Computed values

O0.6La0.4 glass, nickel interstitial defect, avg. over sites by DFT-r2SCAN (remark: the same calculation in HSE06 failed its lab check; a learned potential made the glass) → transition level above valence band (+4/+3) 0.08 eV, transition level above valence band (+3/+2) 0.62 eV, transition level above valence band (+2/+1) 1.74 eV, transition level above valence band (+1/0) 2.37 eV, transition level above valence band (+4/+2) 0.35 eV
O9 S2 Tl1 V1 [P212121, #19], silicon substituting for vanadium by r2SCAN with HSE06 band edges → transition level above valence band (+1/0) 1.41 eV, transition level below conduction band (+1/0) 1.31 eV
Al1 Ge1 P1 [P3m1, #156], hydrogen interstitial defect by DD-RSH-CAM → transition level above valence band (+1/-1) 0.68 eV, transition level below conduction band (+1/-1) 0.63 eV
BeGeP2 [I-42d], interstitial H by DFT-HSE06 → transition level above valence band (+1/-1) 1.28 eV, transition level below conduction band (+1/-1) 0.34 eV
ZnSiSb2 [I-42d], Sb on Zn's site by DD-RSH-CAM (remark: further charges may be stable) → transition level above valence band (+2/+1) 0.15 eV, transition level below conduction band (+2/+1) 0.94 eV, transition level above valence band (+1/-1) 0.63 eV, transition level below conduction band (+1/-1) 0.46 eV
cubic SrTiO3 [Pm-3m, #221], chromium substituting for strontium by r2SCAN with HSE06 band edges (remark: The perfect crystal gains by a distortion that a defect or a carrier set off in another calculation, so it is probably unstable at 0 K, and these numbers are for the undistorted form) → transition level above valence band (+1/0) 3.12 eV, transition level below conduction band (+1/0) 0.22 eV
YBiO4 [P2/c], Cl on O's site, site 4g at 0.24 0.06 0.57 by r2SCAN with HSE06 band edges → transition level above valence band (+1/0) 2.15 eV
Ca1 In2 P2 [P63/mmc, #194], sulfur substituting for phosphorus by DD-RSH-CAM (remark: further charges may be stable) → transition level above valence band (+1/-1) 0.99 eV, transition level below conduction band (+1/-1) 0.19 eV
Li2Ba2SbAs [P-6m2], C on As's site by DD-RSH-CAM (remark: further charges may be stable) → transition level above valence band (+2/0) 0.48 eV, transition level below conduction band (+2/0) 0.96 eV, transition level above valence band (0/-1) 0.99 eV, transition level below conduction band (0/-1) 0.46 eV
cubic antiperovskite Ca3BiN, bismuth interstitial by DFT-HSE06 → transition level above valence band (0/-1) 0.07 eV, transition level below conduction band (0/-1) 0.98 eV
ordered In0.75Al0.25As [P-43m, #215], arsenic interstitial by DFT-HSE06 (remark: further charges may be stable) → transition level above valence band (+3/+1) 0.28 eV, transition level below conduction band (+3/+1) 0.75 eV, transition level above valence band (+1/0) 0.54 eV, transition level below conduction band (+1/0) 0.49 eV
As2TeSe2 [C2/m], F on Te's site by r2SCAN+rVV10 with HSE06 band edges → transition level above valence band (+1/-1) 0.69 eV, transition level below conduction band (+1/-1) 0.31 eV
Cd1 Sb2 Si1 [I-42d, #122], cadmium on the antimony site by DFT-HSE06 → transition level above valence band (+1/0) 0.42 eV, transition level below conduction band (+1/0) 0.52 eV, transition level above valence band (0/-1) 0.51 eV, transition level below conduction band (0/-1) 0.43 eV
In3 Sc2 Se6 Y1 [C2/m, #12], selenium monovacancy, 4i position, fractional coordinates 0.28, 0, 0.8 by DD-RSH-CAM → transition level above valence band (+2/+1) 0.10 eV, transition level below conduction band (+2/+1) 0.66 eV
cristobalite-type BAsO4, boron interstitial by DFT-HSE06 (remark: further charges may be stable) → transition level above valence band (+3/+1) 1.68 eV, transition level below conduction band (+3/+1) 5.18 eV, transition level above valence band (+1/0) 4.64 eV, transition level below conduction band (+1/0) 2.22 eV, transition level above valence band (0/-1) 5.09 eV, transition level below conduction band (0/-1) 1.77 eV
amorphous HfSiO4, interstitial Au, mean over sites by DFT-r2SCAN (remark: the same calculation in HSE06 failed its lab check; a learned potential made the glass) → transition level above valence band (+2/+1) 0.22 eV, transition level above valence band (+1/0) 2.73 eV, transition level above valence band (0/-1) 2.08 eV, transition level above valence band (+1/-1) 2.41 eV
ilmenite-type CaSnO3, nitrogen substituting for oxygen by r2SCAN with HSE06 band edges → transition level above valence band (0/-1) 2.75 eV, transition level below conduction band (0/-1) 2.05 eV
wurtzite ZnO [P63mc], F on O's site by r2SCAN with HSE06 band edges (remark: further charges may be stable) → transition level above valence band (+1/0) 2.49 eV
Au1 Cu1 Se4 [P21/m, #11], antimony substituting for selenium, 4f site at (0.1, 0.5, 0.31) by DFT-HSE06 → transition level above valence band (0/-1) 0.32 eV, transition level below conduction band (0/-1) 0.16 eV
chalcopyrite CdGeAs2 [I-42d, #122], germanium monovacancy by DFT-HSE06 → transition level above valence band (+2/0) 0.04 eV, transition level below conduction band (+2/0) 0.48 eV
ferroelectric orthorhombic HfO2, palladium substituting for hafnium by r2SCAN with HSE06 band edges → transition level above valence band (+2/+1) 0.22 eV, transition level below conduction band (+2/+1) 5.86 eV, transition level above valence band (+1/0) 0.82 eV, transition level below conduction band (+1/0) 5.26 eV, transition level above valence band (0/-1) 2.12 eV, transition level below conduction band (0/-1) 3.97 eV
La3AlO6 [Cmc21], Fe on Al's site by r2SCAN with HSE06 band edges (remark: further charges may be stable; Its formation energy is below zero at every Fermi level, so either the crystal takes up this defect in bulk, or a competing phase that would limit it isn't listed) → transition level above valence band (+3/+2) 0.58 eV
CdZn3Se4 [Amm2], Gd on Cd's site by r2SCAN+rVV10 with HSE06 band edges (remark: 4f levels left out) → transition level above valence band (+1/0) 2.01 eV, transition level below conduction band (+1/0) 0.02 eV
Cu2B2SeS3 [C2], Ho on Cu's site by DFT-HSE06 (remark: further charges may be stable; 4f levels left out) → transition level above valence band (+2/0) 1.46 eV, transition level below conduction band (+2/0) 1.11 eV